{"compound": "TaNi₂(110) [I4/mmm] deposited on HoTl(110) [Pm3̄m], fit 4", "method": "r2SCAN+rVV10", "W_sep [J m⁻²]": 2.95, "shortest interfacial contact distance [Å]": 2.62, "work function difference (film minus the substrate) [eV]": 1.01}
{"compound": "BaTiO₃(100) [Amm2] deposited on CdSnP₂(100) [I4̄2d]", "method": "r2SCAN+rVV10", "W_sep [J m⁻²]": 0.485, "shortest interfacial contact distance [Å]": 1.66, "dipole potential step across the interface [eV]": -0.596}
{"compound": "Pt₂B(0001) [P6₃/mmc] deposited on Cu₂O(111) [Pn3̄m]", "method": "r2SCAN+rVV10", "remark": "this method failed a lab check: work of separation", "W_sep [J m⁻²]": 2.79}
{"compound": "TiSi(110) [Pnma] deposited on La₂SiO₅(101̄) [P2₁/c]", "method": "r2SCAN+rVV10", "shortest interfacial contact distance [Å]": 1.92, "dipole potential step across the interface [eV]": 1.13}
{"compound": "Ti₃VC₄ (titanium vanadium carbide)", "space_group": "Cmmm", "method": "r2SCAN", "G [GPa]": 207, "modulus of elasticity [GPa]": 498}
{"compound": "P-4m2 InGaSb2(112) [zincblende (110)] on Immm Na2PtO2(001)", "method": "r2SCAN+rVV10 with HSE06 band edges", "valence band discontinuity ΔEv (positive if higher in the film) [eV]": 0.688, "conduction band discontinuity ΔEc (positive if higher in the film) [eV]": -2.39}
{"compound": "Al₂O₃/CaHf interface", "method": "r2SCAN", "remark": "a learned potential made the glass; this method failed a lab check: effective work function on HfO₂", "eWF [eV]": 3.30}
{"compound": "MgPd(110) [Pm3̄m] deposited on ZrSi₂(001) [Cmcm]", "method": "r2SCAN+rVV10", "W_sep [J m⁻²]": 2.44, "shortest interfacial contact distance [Å]": 2.32, "work function difference (film minus the substrate) [eV]": -0.210}
{"compound": "Y₂Ga₇ intermetallic", "space_group": "C2/m", "system": "(0 2 1) face", "method": "r2SCAN", "surface energy [J m⁻²]": 0.8}
{"compound": "BaCdAsF", "space_group": "P4/nmm", "method": "r2SCAN+rVV10", "lightest principal electron mass [m0]": 0.19, "electron effective mass in the heaviest direction [m0]": 1.51, "splitting between the lowest and next conduction bands at the conduction band minimum [eV]": 0.40, "smallest vertical gap to the next band up among states near the conduction band edge [eV]": 0.38, "energy of the lowest opposite-spin conduction state above the conduction band minimum [eV]": 0.00, "hole effective mass in the lightest direction [m0]": 0.36}
{"compound": "InSe(0001) [R3m]/LiZnN(110) [F4̄3m] interface", "method": "r2SCAN+rVV10 with HSE06 band edges", "valence band discontinuity ΔEv (positive if higher in the film) [eV]": -0.880, "conduction band discontinuity ΔEc (positive if higher in the film) [eV]": -1.66}
{"compound": "PtTe₂(0001) [P3̄m1] deposited on CuNbO₃(110) [C2/m]", "method": "r2SCAN+rVV10", "shortest interfacial contact distance [Å]": 2.74, "dipole potential step across the interface [eV]": -0.193}
{"compound": "Na(100) [Im3̄m] deposited on MoP(101̄1) [P6̄m2], fit 2", "method": "r2SCAN+rVV10", "W_sep [J m⁻²]": 1.38, "shortest interfacial contact distance [Å]": 2.75, "work function difference (film minus the substrate) [eV]": -1.74}
{"compound": "vertical HfS₂/MoTeS heterostructure of monolayers", "method": "HSE06 with r2SCAN's spin-orbit shift", "calculated Eg(bottom layer) [eV]": 1.49, "calculated Eg(top layer) [eV]": 2.01}
{"compound": "Mo₃B₂(100) [P4/mbm] deposited on TlBr(110) [Pm3̄m]", "method": "r2SCAN+rVV10", "remark": "this method failed a lab check: work of separation", "W_sep [J m⁻²]": 1.66}
{"compound": "SrO(001) (rock salt structure) with a Li(110) overlayer", "method": "r2SCAN+rVV10", "metal–substrate distance [Å]": 2.50}